Computed values

Q: What does rev-vdW-DF2 give for an ordered monolayer of the phosphonic acid C12H24F3O3P (R-PO(OH)2 → RPO3H* + H*, R = 12,12,12-trifluorododecyl, H* on a surface anion) on adsorbate-free rutile-type SnO2(110) (2.33 molecules per nm², 1 per cell) (remark: this kind of calculation missed its lab check; sensitive to the slab's thickness; such tilts were far too large; protons moved, so the layer isn't quite the equation's product)?
A: The tilt of the tails from the surface normal is 64 degrees.